Calculated properties

Compound, Space group, Case, Method, Remark, Result
(1 0 0)-oriented C54 titanium digermanide surface, "Fddd, orthorhombic", 5.1 Å thick, PW91, -, DOS within ~0.2 eV of E_F 0.504 states/eV per atom
Sb2Se2Te, "R3m, rhombohedral", "two-dimensional structure, number of layers: 1", r2SCAN+D3(BJ), doubtful: it includes the strain energy of another functional's geometry, formation energy per atom -0.17 eV per atom
(11-20)-oriented KMgAs surface, "P63mc, hexagonal", 8.9 Å thick, revPBE+D3, doubtful: it includes the strain energy of another functional's geometry, E_surf 0.54 J/m²
(11-20)-oriented MgZn3S2Se2 surface, "P3m1, trigonal", 10.0 Å thick, PBE0@PBE, -, conduction band minimum below the vacuum level 3.08 eV
Na4OBr2, "I4/mmm, tetragonal", -, DFT-LDA, -, calculated min. direct gap 2.088 eV
CaAl2SnO6, "R-3, rhombohedral", -, SevenNet-0 (machine-learned potential), -, formation energy per atom -2.63 eV per atom
In2AsBi, "P4mm, tetragonal", -, rev-vdW-DF2, -, volume per atom 27.5 Å^3/atom
MgCdAl3InS8, R3m, -, DFT (PBE), -, volume per atom 20.5 Å^3/atom
ordered In1.5Al0.5O3, "R3, rhombohedral", "neutral Cu interstitial defect, 40-atom supercell, referenced to the pure elements", PBE+D3(BJ), doubtful: it includes the strain energy of another functional's geometry, E_f 3.51 eV
ordered GaTe0.5Se0.5, -, two-dimensional structure, DFT (PBEsol), doubtful, ionization energy 5.43 eV
InGaS3, "R3c, rhombohedral", "Si substitutional on Ga, 1 of 8 replaced", PET-OMat-S+D3(BJ) (machine-learned potential), -, substitutional energy 0.39 eV
NaBiTe2, "R-3m, rhombohedral", "Sn substitutional on Bi, 1 of 7 replaced", PBE+D3(BJ), doubtful: it includes the strain energy of another functional's geometry, substitutional energy 0.30 eV
Mg4CdS5, R3m, "(11-20) surface, 8.1 Å film", DFT (PBE), -, avg. NN distance r_NN 2.413 Å; separation of the film's two opposite outermost atomic planes 6.700 Å; separation of the closest pair of atoms 2.373 Å
(0 1 0)-oriented Y2AlSnSi2 surface, "C2/m, monoclinic", 6.2 Å thick, DFT (PBEsol), -, DOS within ~0.2 eV of E_F 0.516 states/eV per atom
ordered MoS1.5Se0.5, "Cm, monoclinic", -, DFT-LDA, -, directionally averaged hole effective mass (harmonic mean) 0.788 m_e
FeNi2, "I4/mmm, tetragonal", -, DFT (PBE), doubtful: it includes the strain energy of another functional's geometry, formation energy per atom -0.04 eV per atom